{"compound": "amorphous HfO2–BaO–ZrO2 (38 mol% HfO2, 37 mol% BaO, 25 mol% ZrO2)", "method": "r2SCAN+rVV10", "remark": "a learned potential made the glass", "harmonic heat capacity (100 K) [J/(g K)]": 0.153, "harmonic heat capacity (150 K) [J/(g K)]": 0.213, "harmonic heat capacity (200 K) [J/(g K)]": 0.258, "harmonic heat capacity (250 K) [J/(g K)]": 0.291, "harmonic heat capacity (300 K) [J/(g K)]": 0.314, "harmonic heat capacity (400 K) [J/(g K)]": 0.342}
{"compound": "amorphous Ti47Zr27Ni26", "method": "DFT-r2SCAN", "remark": "a learned potential made the glass", "harmonic heat capacity (500 K) [J/(g K)]": 0.391, "harmonic heat capacity (600 K) [J/(g K)]": 0.394}
{"compound": "amorphous Ta2O5–Ga2O3–ZnO (42.6 mol% Ta2O5, 21.3 mol% Ga2O3, 36.1 mol% ZnO)", "method": "r2SCAN+rVV10", "remark": "a learned potential made the glass", "harmonic heat capacity (100 K) [J/(g K)]": 0.153, "harmonic heat capacity (150 K) [J/(g K)]": 0.222, "harmonic heat capacity (200 K) [J/(g K)]": 0.275, "harmonic heat capacity (250 K) [J/(g K)]": 0.315, "harmonic heat capacity (300 K) [J/(g K)]": 0.345, "harmonic heat capacity (400 K) [J/(g K)]": 0.385}
{"compound": "amorphous Se50Sb43Ag7", "method": "r2SCAN+rVV10", "remark": "a learned potential made the glass", "harmonic heat capacity (500 K) [J/(g K)]": 0.248, "harmonic heat capacity (600 K) [J/(g K)]": 0.249}
{"compound": "amorphous La0.46Hf0.38Si0.16O1.62N0.1", "method": "r2SCAN+rVV10", "remark": "a learned potential made the glass", "harmonic heat capacity (500 K) [J/(g K)]": 0.371, "harmonic heat capacity (600 K) [J/(g K)]": 0.383}
{"compound": "amorphous Al0.6La0.33Mg0.07O1.05N0.28", "method": "r2SCAN+rVV10", "remark": "a learned potential made the glass", "harmonic heat capacity (100 K) [J/(g K)]": 0.189, "harmonic heat capacity (150 K) [J/(g K)]": 0.291, "harmonic heat capacity (200 K) [J/(g K)]": 0.375, "harmonic heat capacity (250 K) [J/(g K)]": 0.441, "harmonic heat capacity (300 K) [J/(g K)]": 0.491, "harmonic heat capacity (400 K) [J/(g K)]": 0.558}
{"compound": "amorphous Al2O3–HfO2 (35.1 mol% Al2O3, 64.9 mol% HfO2)", "method": "r2SCAN+rVV10", "remark": "a learned potential made the glass", "harmonic heat capacity (500 K) [J/(g K)]": 0.463, "harmonic heat capacity (600 K) [J/(g K)]": 0.483}
{"compound": "amorphous Ge25Sb9Se61Te5", "method": "r2SCAN+rVV10", "remark": "a learned potential made the glass", "harmonic heat capacity (100 K) [J/(g K)]": 0.206, "harmonic heat capacity (150 K) [J/(g K)]": 0.246, "harmonic heat capacity (200 K) [J/(g K)]": 0.266, "harmonic heat capacity (250 K) [J/(g K)]": 0.276, "harmonic heat capacity (300 K) [J/(g K)]": 0.283, "harmonic heat capacity (400 K) [J/(g K)]": 0.289}
{"compound": "amorphous Al42Te58 oxide", "method": "r2SCAN+rVV10", "remark": "a learned potential made the glass", "harmonic heat capacity (500 K) [J/(g K)]": 0.535, "harmonic heat capacity (600 K) [J/(g K)]": 0.555}
{"compound": "amorphous ZrO2-doped HfO2 (5 mol% ZrO2)", "method": "r2SCAN+rVV10", "remark": "a learned potential made the glass", "harmonic heat capacity (500 K) [J/(g K)]": 0.324, "harmonic heat capacity (600 K) [J/(g K)]": 0.335}
{"compound": "amorphous Sn31Ge28In22Ga19 oxide", "method": "r2SCAN+rVV10", "remark": "a learned potential made the glass", "harmonic heat capacity (500 K) [J/(g K)]": 0.495, "harmonic heat capacity (600 K) [J/(g K)]": 0.513}
{"compound": "amorphous Ni44Au31B18P7", "method": "DFT-r2SCAN", "remark": "a learned potential made the glass", "harmonic heat capacity (100 K) [J/(g K)]": 0.153, "harmonic heat capacity (150 K) [J/(g K)]": 0.193, "harmonic heat capacity (200 K) [J/(g K)]": 0.217, "harmonic heat capacity (250 K) [J/(g K)]": 0.232, "harmonic heat capacity (300 K) [J/(g K)]": 0.242, "harmonic heat capacity (400 K) [J/(g K)]": 0.254}
{"compound": "amorphous Se94Sn6", "method": "r2SCAN+rVV10", "remark": "a learned potential made the glass", "harmonic heat capacity (500 K) [J/(g K)]": 0.302, "harmonic heat capacity (600 K) [J/(g K)]": 0.303}
{"compound": "amorphous C81Si19 (2.140 g/cc)", "method": "r2SCAN+rVV10", "remark": "a learned potential made the glass", "harmonic heat capacity (500 K) [J/(g K)]": 1.14, "harmonic heat capacity (600 K) [J/(g K)]": 1.25}
{"compound": "amorphous Ge30S50Se20", "method": "r2SCAN+rVV10", "remark": "a learned potential made the glass", "harmonic heat capacity (500 K) [J/(g K)]": 0.446, "harmonic heat capacity (600 K) [J/(g K)]": 0.452}
{"compound": "amorphous Ge41As21Te22Se16", "method": "r2SCAN+rVV10", "remark": "a learned potential made the glass", "harmonic heat capacity (100 K) [J/(g K)]": 0.207, "harmonic heat capacity (150 K) [J/(g K)]": 0.244, "harmonic heat capacity (200 K) [J/(g K)]": 0.262, "harmonic heat capacity (250 K) [J/(g K)]": 0.271, "harmonic heat capacity (300 K) [J/(g K)]": 0.276, "harmonic heat capacity (400 K) [J/(g K)]": 0.282}
{"compound": "amorphous Co79Zr13Si8", "method": "DFT-r2SCAN", "remark": "a learned potential made the glass", "harmonic heat capacity (500 K) [J/(g K)]": 0.399, "harmonic heat capacity (600 K) [J/(g K)]": 0.403}
{"compound": "amorphous Te62Ge23In15", "method": "r2SCAN+rVV10", "remark": "a learned potential made the glass", "harmonic heat capacity (500 K) [J/(g K)]": 0.218, "harmonic heat capacity (600 K) [J/(g K)]": 0.219}
{"compound": "amorphous Ga2O3-SnO2 (molar ratio 80.2:19.8)", "method": "r2SCAN+rVV10", "remark": "a learned potential made the glass", "harmonic heat capacity (100 K) [J/(g K)]": 0.192, "harmonic heat capacity (150 K) [J/(g K)]": 0.291, "harmonic heat capacity (200 K) [J/(g K)]": 0.368, "harmonic heat capacity (250 K) [J/(g K)]": 0.427, "harmonic heat capacity (300 K) [J/(g K)]": 0.472, "harmonic heat capacity (400 K) [J/(g K)]": 0.530}
{"compound": "amorphous Zr29Y27Cu22Ti22", "method": "DFT-r2SCAN", "remark": "a learned potential made the glass", "harmonic heat capacity (100 K) [J/(g K)]": 0.241, "harmonic heat capacity (150 K) [J/(g K)]": 0.285, "harmonic heat capacity (200 K) [J/(g K)]": 0.304, "harmonic heat capacity (250 K) [J/(g K)]": 0.314, "harmonic heat capacity (300 K) [J/(g K)]": 0.319, "harmonic heat capacity (400 K) [J/(g K)]": 0.325}
{"compound": "amorphous Te32Se31Ge23Sn14", "method": "r2SCAN+rVV10", "remark": "a learned potential made the glass", "harmonic heat capacity (100 K) [J/(g K)]": 0.193, "harmonic heat capacity (150 K) [J/(g K)]": 0.221, "harmonic heat capacity (200 K) [J/(g K)]": 0.233, "harmonic heat capacity (250 K) [J/(g K)]": 0.240, "harmonic heat capacity (300 K) [J/(g K)]": 0.244, "harmonic heat capacity (400 K) [J/(g K)]": 0.248}
{"compound": "amorphous HfO2–SiO2–La2O3–TiO2 (55.9 mol% HfO2, 30.1 mol% SiO2, 7.5 mol% La2O3, 6.5 mol% TiO2)", "method": "r2SCAN+rVV10", "remark": "a learned potential made the glass", "harmonic heat capacity (500 K) [J/(g K)]": 0.411, "harmonic heat capacity (600 K) [J/(g K)]": 0.428}
{"compound": "amorphous Se67Sb33", "method": "r2SCAN+rVV10", "remark": "a learned potential made the glass", "harmonic heat capacity (100 K) [J/(g K)]": 0.206, "harmonic heat capacity (150 K) [J/(g K)]": 0.235, "harmonic heat capacity (200 K) [J/(g K)]": 0.248, "harmonic heat capacity (250 K) [J/(g K)]": 0.255, "harmonic heat capacity (300 K) [J/(g K)]": 0.259, "harmonic heat capacity (400 K) [J/(g K)]": 0.263}
{"compound": "amorphous Se51Sb23As17P9", "method": "r2SCAN+rVV10", "remark": "a learned potential made the glass", "harmonic heat capacity (500 K) [J/(g K)]": 0.292, "harmonic heat capacity (600 K) [J/(g K)]": 0.294}
{"compound": "amorphous ZrO2–La2O3–Nb2O5–Y2O3 (52.9 mol% ZrO2, 19.1 mol% La2O3, 16.9 mol% Nb2O5, 11 mol% Y2O3)", "method": "r2SCAN+rVV10", "remark": "a learned potential made the glass", "harmonic heat capacity (100 K) [J/(g K)]": 0.180, "harmonic heat capacity (150 K) [J/(g K)]": 0.270, "harmonic heat capacity (200 K) [J/(g K)]": 0.338, "harmonic heat capacity (250 K) [J/(g K)]": 0.386, "harmonic heat capacity (300 K) [J/(g K)]": 0.421, "harmonic heat capacity (400 K) [J/(g K)]": 0.464}
{"compound": "amorphous SnO2-In2O3-Ga2O3 (molar ratio 55.1:25.4:19.6)", "method": "r2SCAN+rVV10", "remark": "a learned potential made the glass", "harmonic heat capacity (100 K) [J/(g K)]": 0.166, "harmonic heat capacity (150 K) [J/(g K)]": 0.246, "harmonic heat capacity (200 K) [J/(g K)]": 0.309, "harmonic heat capacity (250 K) [J/(g K)]": 0.356, "harmonic heat capacity (300 K) [J/(g K)]": 0.390, "harmonic heat capacity (400 K) [J/(g K)]": 0.434}
{"compound": "amorphous ZrO2–La2O3–HfO2–Nb2O5 (48.4 mol% ZrO2, 18.5 mol% La2O3, 24.2 mol% HfO2, 8.9 mol% Nb2O5)", "method": "r2SCAN+rVV10", "remark": "a learned potential made the glass", "harmonic heat capacity (500 K) [J/(g K)]": 0.432, "harmonic heat capacity (600 K) [J/(g K)]": 0.445}
{"compound": "amorphous Fe67B19Nb7Ti7", "method": "DFT-r2SCAN", "remark": "a learned potential made the glass", "harmonic heat capacity (500 K) [J/(g K)]": 0.478, "harmonic heat capacity (600 K) [J/(g K)]": 0.486}
{"compound": "amorphous Hf0.6La0.4O0.79N0.67", "method": "r2SCAN+rVV10", "remark": "a learned potential made the glass", "harmonic heat capacity (100 K) [J/(g K)]": 0.129, "harmonic heat capacity (150 K) [J/(g K)]": 0.180, "harmonic heat capacity (200 K) [J/(g K)]": 0.217, "harmonic heat capacity (250 K) [J/(g K)]": 0.245, "harmonic heat capacity (300 K) [J/(g K)]": 0.265, "harmonic heat capacity (400 K) [J/(g K)]": 0.289}
{"compound": "amorphous Co71P20B9", "method": "DFT-r2SCAN", "remark": "a learned potential made the glass", "harmonic heat capacity (500 K) [J/(g K)]": 0.482, "harmonic heat capacity (600 K) [J/(g K)]": 0.490}
{"compound": "amorphous Al0.55Si0.45O1.05N0.45", "method": "r2SCAN+rVV10", "remark": "a learned potential made the glass", "harmonic heat capacity (100 K) [J/(g K)]": 0.215, "harmonic heat capacity (150 K) [J/(g K)]": 0.379, "harmonic heat capacity (200 K) [J/(g K)]": 0.524, "harmonic heat capacity (250 K) [J/(g K)]": 0.647, "harmonic heat capacity (300 K) [J/(g K)]": 0.748, "harmonic heat capacity (400 K) [J/(g K)]": 0.894}
{"compound": "amorphous Ge44Se38Te18", "method": "r2SCAN+rVV10", "remark": "a learned potential made the glass", "harmonic heat capacity (100 K) [J/(g K)]": 0.213, "harmonic heat capacity (150 K) [J/(g K)]": 0.250, "harmonic heat capacity (200 K) [J/(g K)]": 0.267, "harmonic heat capacity (250 K) [J/(g K)]": 0.276, "harmonic heat capacity (300 K) [J/(g K)]": 0.281, "harmonic heat capacity (400 K) [J/(g K)]": 0.286}